Simulation summary

CaMnAgP (space group P4/nmm, No. 129) / DFT-r2SCAN / electron occupation of the 3d subshell per manganese atom: 5.7 / occupied Mn 3d band center relative to the Fermi level: -3.58 eV / electron occupation of the 4d subshell per silver atom: 9.9 / occupied Ag 4d band center relative to the Fermi level: -5.05 eV / electron occupation of the 3p subshell per phosphorus atom: 4.5 / occupied P 3p band center relative to the Fermi level: -4.10 eV
Ti6Ni5Ga (space group P-1, No. 2) / DFT-r2SCAN / log-log slope of magnetic moment versus volume: 1.91 / bulk modulus (K): 156 GPa
TmH2 (space group Fm-3m) / DFT-r2SCAN / bulk modulus K: 95 GPa
RaIn2Po4 (space group I422, No. 97) / r²SCAN shifted to the HSE06 gap + spin-orbit coupling / ordinary refractive index at 589 nm: 2.99 / c-axis refractive index at 589 nm: 3.34
Cs2BiSb2 (space group Fmmm) / r²SCAN + spin-orbit coupling / energy separation of the spin-split valence bands: 0.00 meV / spin-splitting coefficient α_VB: 0.00 eV Å / conduction-electron spin splitting: 0.00 meV / conduction-band spin-splitting coefficient α: 0.00 eV Å
Pd2S3 (space group Pmmn) / r²SCAN+rVV10 / ΔE_f: -0.31 eV atom⁻¹
Pd3PtCu3 (space group R-3, No. 148) / DFT-r2SCAN / ε′(633 nm): -12 / optical dielectric constant (imaginary part, 633 nm): 19
Na2Hf2ZrS6 (space group C2/m, No. 12) / DFT-r2SCAN / Hf 5d projected DOS at the Fermi level (states/eV per Hf atom): 0.79 / Zr 4d projected DOS at the Fermi level (states/eV per Zr atom): 1.22 / S 3p projected DOS at the Fermi level (states/eV per S atom): 0.10
K2LaSmS4 (space group P2/m, No. 10) / r²SCAN+rVV10 / valence-band separation E_v1 − E_v2: 0.00 eV
Y2ScMg3 (space group P4/mmm, No. 123) / DFT-r2SCAN / ε′(633 nm): -2.1 / optical dielectric constant (imaginary part, 633 nm): 17
Li2YReN4 (space group C2, No. 5) / DFT-HSE06 / calculated E_g^dir: 3.61 eV / bandgap calculated with spin–orbit coupling (SOC): 3.32 eV / calculated direct gap E_g,dir with spin-orbit coupling included: 3.57 eV
ZnPd3O6 (space group Cmmm, No. 65) / DFT-r2SCAN / effective electron mass in the b direction: 0.43 m_0 / electron effective mass along [100]: 0.71 m_0 / electron effective mass along c: 1.3 m_0
Na2PdSnF8 (space group P-1, No. 2) / DFT-r2SCAN / m*_DOS (electrons): 9.0 m_0 / effective density of states in the conduction band at 300 K: 6.8e+20 cm⁻³ / energy separation between the two lowest conduction bands: 1.63 eV / effective hole mass: 15 m_0 / density-of-states mass m_d* for holes: 12 m_0 / effective valence band density of states (300 K): 1.1e+21 cm⁻³
La3ScSb5 (space group P63/mcm) / r²SCAN+rVV10 / ⟨ε_2^inter⟩ (800–2500 nm): 12
HfVAl (space group Imma, No. 74) / DFT-r2SCAN / average QTAIM atomic volume of Hf: 17.6 Å³ / average QTAIM atomic volume of V: 16.1 Å³ / average QTAIM atomic volume of Al: 18.5 Å³
NbFe2Pd6 (space group C2/m, No. 12) / DFT-r2SCAN / Nb 4d projected DOS at the Fermi level (states/eV per Nb atom): 1.14 / Fe 3d projected DOS at the Fermi level (states/eV per Fe atom): 0.86 / Pd 4d projected DOS at the Fermi level (states/eV per Pd atom): 0.28